| compound | symmetry | theory | result |
|---|---|---|---|
| InF | Pm-3m | WC | density of states within about 0.2 eV of the Fermi energy 0.049 states/eV per atom |
| ordered Zn0.5Hg0.5S0.5Te0.5 | Pmm2 | r2SCAN meta-GGA | mass density 6.535 g cm⁻³; average nearest-neighbor distance 2.510 Å; lattice parameter a 4.187 Å; lattice constant b 4.284 Å; lattice constant c 6.029 Å; avg. NN distance at the Zn site (6 neighbors) 3.013 Å |
| γ-Ca2SiO4 | Pnma | r2SCAN meta-GGA | harmonic average of the effective mass of holes over crystal directions 3.392 m₀ |
| ordered PbS0.5Se0.5 | Imma | DFT (PBEsol) | relative energy E_rel (reference: P4/mmm ordering) -4.792 meV atom⁻¹ |